Calculations on a (110) slab of TiTaW2 (F-43m) (6.7 Å film) with HSE12s+SOC yield an electronic DOS in a window of about ±0.2 eV centered on the Fermi energy of 1.036 states/eV per atom. With r²SCAN, we obtain for Zr3C2O (C2/m) a shortest interatomic contact of 2.276 Å. Calculations on Ge on the Al site (Ge_{Al}) in Ta2WAl (P4/mmm) (1 in 8) with vdW-DF3-opt1 yield a substitution energy of 0.11 eV. With GGA-PBEsol, we obtain for a film with its surfaces parallel to the (110) planes of IrCoCuAl (about 8 Å thick, with Ga for the outermost Al) a vacuum work function of 4.92 eV. Calculations on the (100) surface of TaAsTe (Immm) (7.1 Å film) with vdW-DF-C09 (remark: doubtful: it includes the strain energy of another functional's geometry) yield a surface energy per unit area of 1.39 J/m2. Calculations on AuSnSb (F-43m) with MACE-MPA-0 (machine-learned potential) yield a bulk modulus B of 65 GPa. Calculations on a neutral O interstitial (O_{i}) in PdZn7 (Fm-3m) (32-atom cell) with r²SCAN+rVV10 yield an electronic DOS in a window of about ±0.4 eV centered on the Fermi energy of 0.225 states/eV per atom. Calculations on BaCo2B2 (I4/mmm) with r²SCAN+rVV10 yield an atomic volume of 14.8 Å³ per atom. With GGA-PBEsol, we obtain for the (11-20) surface of FeCo2Ni (R3m) (6.2 Å film) a magnetic moment per atom of 1.70 μB/atom. With HSE, we obtain for AgAl3P2Te2 (P-4m2) a hole conductivity effective mass (directional harmonic mean) of 0.607 m_e. Calculations on a film with its surfaces parallel to the (010) planes of LaNi2Zn5 (about 7 Å thick (on the ordered crystal's own axes)) with DFT-LDA yield an electronic DOS in a window of about ±0.2 eV centered on the Fermi energy of 0.534 states/eV per atom. With HISS, we obtain for Au substituting for Pd (site 3 of 3) in Pd5In6 (C2/m) (1 in 15) an electronic DOS in a window of about ±0.4 eV centered on the Fermi energy of 0.248 states/eV per atom.